{"formula": "inverse spinel nickel manganite", "sg": "Imma, #74", "xc": "r²SCAN+U shifted to the HSE06 gap", "computed energy difference ΔE (absorption onset minus band gap) [eV]": 0.41, "absorption threshold for vertical transitions at α = 10 μm⁻¹ [eV]": 1.95, "α_direct at λ = 589 nm [per μm]": 15, "ideal solar cell efficiency for a 0.5 μm thick absorber with direct absorption only [%]": 19.8}
{"formula": "orthorhombic Sr3Mg4Ag4", "sg": "Immm, #71", "xc": "r2SCAN", "resistivity–mean free path product along the worst axis [×10⁻¹⁶ Ω m²]": 22.0}
{"formula": "triclinic CsBi2Br7", "sg": "P-1, #2", "xc": "r²SCAN+rVV10", "valence-band separation Ev1 − Ev2 [eV]": 0.00}
{"formula": "monoclinic PtSbP", "sg": "P2_1/c, #14", "xc": "r2SCAN", "computed E_gap [eV]": 0.00}
{"formula": "LaO", "sg": "P63/m", "xc": "r²SCAN+rVV10", "σ_abs/V for a small spherical nanoparticle in water at λ = 400–700 nm [μm²/μm³]": 37, "σ_abs/V for a small spherical nanoparticle in water at λ = 700–1350 nm [μm²/μm³]": 8.9}
{"formula": "tetragonal K4CuNi3F12", "sg": "I4/mmm, #139", "xc": "r²SCAN+U", "V/N [Å³ per atom]": 12.9}
{"formula": "Y4Cu5Zn3", "sg": "Pm", "xc": "r2SCAN", "resistivity–mean free path product along the worst axis [×10⁻¹⁶ Ω m²]": 27.2}
{"formula": "trigonal Np2AmO6", "sg": "P-3m1, #164", "xc": "r²SCAN+U", "σ_abs/V for a small spherical nanoparticle in water at λ = 400–700 nm [μm²/μm³]": 7.0, "σ_abs/V for a small spherical nanoparticle in water at λ = 700–1350 nm [μm²/μm³]": 4.6}
{"formula": "La2Ir5Cu5", "sg": "Pmmm", "xc": "r2SCAN", "Fermi-level density of states g(EF) in the presence of SOC [per eV per atom]": 0.57, "cohesive energy with SOC [eV atom⁻¹]": 5.31}
{"formula": "rhombohedral ordered RbIn0.5Ga0.5F3", "sg": "R-3, #148", "xc": "r²SCAN shifted to the HSE06 gap", "long-wavelength refractive index": 1.62, "clamped-ion dielectric permittivity ε(∞)": 2.63, "real refractive index (589 nm)": 1.66, "long-wavelength birefringence": 0.008, "birefringence Δn at 589 nm": 0.013, "constringence": 24}
{"formula": "monoclinic Sc3US6", "sg": "P2_1/m, #11", "xc": "r²SCAN shifted to the HSE06 gap", "computed energy difference ΔE (absorption onset minus band gap) [eV]": 0.01, "absorption threshold for vertical transitions at α = 10 μm⁻¹ [eV]": 0.52, "α_direct at λ = 589 nm [per μm]": 6.3, "ideal solar cell efficiency for a 0.5 μm thick absorber with direct absorption only [%]": 12.7}
{"formula": "hexagonal Ti5Sb", "sg": "P-62m, #189", "xc": "r2SCAN", "electronic DOS at the Fermi energy [per eV per atom]": 1.00}